| crystal | symmetry | case | method | remark | result |
|---|---|---|---|---|---|
| an interstitial O2 molecule in amorphous In-Ga-Zn oxide (In:Ga:Zn = 10:1:1) | - | at a site beside a void where it rests at charge 0 as a triplet O2 molecule, with O bonded to no metal, and O bonded to In at 2.43 Å | HISS | a learned potential made the glass; not checked against measurements, and a related check on crystals missed; one site in one model | effective correlation energy U 0.36 eV |
| non-crystalline In–Ga–Zn oxide with [In]:[Ga]:[Zn] = 1:2:1 | - | H atom (neighbours Zn at 1.69 Å (which has 4 O); nearest O at 2.30 and 2.34 Å) with the most spin in its sphere at interstitial H (charge 0; as H on metal; nearest metals Zn at 1.7 Å, Zn at 2.6 Å, Ga at 2.9 Å, Ga at 3.2 Å and Zn at 3.3 Å) | HSE06 on r2SCAN geometries | a learned potential made the glass; the structure isn't a minimum in HSE06; this form is never the stable one in HSE06 | isotropic ¹H hyperfine coupling 1000 MHz; principal ¹H hyperfine value (smallest in size) 995 MHz; principal ¹H hyperfine value (middle in size) 1001 MHz; principal ¹H hyperfine value (largest in size) 1005 MHz |
| Cu (fcc) sigma-9 (221)[1-10] symmetric tilt boundary containing C | - | one solute atom per 0.77 nm² | DFT (r2SCAN) | not checked against measurements | free-surface segregation energy from an interstitial site in bulk Cu (negative if bound) (solute at its most stable site on either fracture surface) -0.48 eV |
| gaseous MgH2 | - | name: magnesium dihydride | ωB97M-V//ωB97X-D3(BJ) | not checked against measurements | vertical ionization energy 9.84 eV; adiabatic ionization energy (the cation is in loosely held pieces) 7.46 eV |
| monoclinic ZrO2 | P21/c | Re on Zr's site, net spin 2 μB at charge -1 and 1 μB at charge -2, in a metastable form at charge -1 | DFT (r2SCAN) | one charge is never the lowest (negative U); the spin is unsure; from an extrapolated curve; such barriers missed their lab check, and real ones can be far lower | Marcus capture barrier (electron capture at charge -1) 0.12 eV |
| first transition state in the aqueous cleavage of the Al-N bond of [Al(OH)3-NH2]⁻ (a cluster model of AlN in an alkali) by H3PO4 | - | 3 further explicit waters, etchant at 1 mol/L, a path on which the metal first binds the new group; at this point: Al-O forms | ωB97M-V/SMD//B3LYP-D4 | - | Al-N Wiberg bond order (bond to the leaving group) 0.40; intrinsic atomic orbital charge on the central Al 1.52 e; intrinsic atomic orbital charge on the leaving N -0.81 e; Al-O Wiberg bond order (forming bond) 0.13 |
| Cl-substituted hydroxylated MgO(111) (13.1 bridging OH/nm² before substitution, 6.6 OH/nm² replaced) | - | 0.92 nm² cell | r2SCAN+rVV10 | - | highest occupied level of the slab's upper half (relative to vacuum) -6.70 eV |
| gaseous SnF4(NMe3)⁻ | - | doublet, anion of: tetrafluoro(trimethylamine)tin | ωB97X-D3(BJ) | - | zero-point energy 3.528 eV |